r2SCAN run on Zr3TiN5 (Cm) finished: density = 5.79 g/cm³, energy above competing phases = 52 meV/atom, cohesive energy = 6.86 eV/atom, states at Fermi level = 0.22 per eV per atom
r2SCAN run on Cs4Fe2Mo2O11 (P21/m), (001) surface finished: surface energy = 0.17 J/m2
r2SCAN+rVV10 run on lead tin selenide (PbSnSe3) (Pnma) finished: formation energy = -0.53 eV/atom
r2SCAN+rVV10 run on In3AlBi4 intermetallic (P-43m) finished: density = 6.91 g/cm³, energy above competing phases = 11 meV/atom, cohesive energy = 2.75 eV/atom, states at Fermi level = 0.01 per eV per atom
r2SCAN run on La2ThFe3Co10Ni2 (C2) finished: computed band gap = 0.00 eV
r2SCAN+U run on nickel gallium fluoride (NiGaF5) (Pnna) finished: computed least direct gap = 4.88 eV
r2SCAN run on strontium yttrium hafnium nitride (SrY6HfN8) (Fm-3m) finished: volume = 14.6 Å³/atom
r2SCAN+U run on nickel platinum oxide (Ni3PtO5) (Pm) finished: volume = 9.8 Å³/atom